Computed values

| compound | symmetry | theory | remark | ΔE_mix vs. Fd-3m C and Fd-3m Si [meV atom⁻¹] |
|---|---|---|---|---|
| Si3C5 | P-43m | PBEsol | doubtful | 171.9 |
| SiC3 | P-4m2 | PET-OMAD-S (machine-learned potential) | doubtful: the cell and its end members may not have kept one structure | 391.3 |
| 3C-SiC | F-43m | PBE | - | -244.7 |
| Si7C | P-43m | PBE | doubtful: it includes the strain energy of another functional's geometry | 171.9 |
| Si5C3 | P-43m | MEAM (force field) | - | 50.33 |